Simulation summary

compound, symmetry, functional, electronic density of states at the Fermi level N(EF) [per eV per atom]
Y₂Fe₅Si₄, "Fmmm, No. 69", r2SCAN, 0.38
Na₄P₃, "Cmcm, No. 63", r2SCAN, 0.14
CaFe₅Si₃, "Cmcm, No. 63", r2SCAN, 0.49
La₂Pd₂GeBi, "P6̄m2, No. 187", r2SCAN, 0.58